compound & space group & system & functional & result \\
\hline
Hf1 Sc2 Te4 & Cmmm, #65 & +1% biaxial strain parallel to (001) & r2SCAN+SOC & electronic density of states near the Fermi level (within about 0.2 eV) 0.614 states/eV per atom \\
In2 Ni1 & Fm$\bar{3}$m, #225 & lattice fixed to that of AuIn$_{2}$ & PBEsol & electronic density of states near the Fermi level (within about 0.2 eV) 0.560 states/eV per atom; mean Fermi speed 8.009 10⁵ m/s; maximum site-projected spin moment 0.000 μ_B; isotropically averaged Drude plasma energy 6.466 eV; (ρλ)_avg over directions 9.866 10⁻¹⁶ Ω m² \\
Si1 Ti1 Zn2 & P4/mmm, #123 & +1% biaxial strain parallel to (001) & HSEsol & electronic density of states near the Fermi level (within about 0.2 eV) 0.201 states/eV per atom; mean Fermi speed 8.756 10⁵ m/s; strain energy 2.739 meV/atom; half-trace of the in-plane stress tensor (compression negative) 3.002 GPa \\
H1 Rh1 Te2 & Pmn2$_{1}$, #31 & - & PBEsol & electronic density of states near the Fermi level (within about 0.2 eV) 0.307 states/eV per atom \\